ordered Mg0.5Cd0.25Zn0.25O (P3m1, No. 156) (ordering with P3m1 symmetry, 20% of pairs unlike) was studied in LDA+U (remark: doubtful: it includes the strain energy of another functional's geometry), where its relative energy taking the P3m1 atomic ordering with 40% unlike-species pairs as zero equals 4.180 meV/atom.
Within MACE-MPA-0 (machine-learned potential), ordered Mg0.25Cd0.5Zn0.25S (P3m1, No. 156) (ordering with P3m1 symmetry, 30% of pairs unlike) is found to have a relative energy taking the P3m1 atomic ordering with 40% unlike-species pairs as zero of 0.711 meV/atom.
ordered HgS0.5Se0.25Te0.25 (P3m1, No. 156) (ordering with P3m1 symmetry, 20% of pairs unlike) was studied in Stillinger-Weber (force field), where its relative energy taking the P3m1 atomic ordering with 40% unlike-species pairs as zero equals -0.041 meV/atom.
ordered In0.5Ga0.25Al0.25N (P3m1, No. 156) (ordering with P3m1 symmetry, 10% of pairs unlike) was studied in GFN1-xTB (tight binding), where its relative energy taking the P3m1 atomic ordering with 40% unlike-species pairs as zero equals 37.93 meV/atom.